| formula | space group | case | method | result |
|---|---|---|---|---|
| NiBi$_2$HfO$_6$ | R3 | - | DFT-r2SCAN | maximum local spin moment 1.677 μB |
| BiSb5Te9 | - | sheet, +2% uniaxial strain along a shortest lattice vector | WC | hole effective mass (harmonic mean over directions) 0.434 m_e |
| TiWN | P3m1 | -1.5% uniaxial strain along [0001] | revPBE | density of states N(E) averaged over approximately E$_F$ ± 0.2 eV 0.403 states/eV per atom; ⟨v$_F$⟩ 5.283 10⁵ m/s |
| Co$_2$Ag$_3$Cu$_{11}$ | P3m1 | -0.8% uniaxial strain along [0001] | DFT (LDA) | magnetic moment per atom 0.18 Bohr magnetons per atom |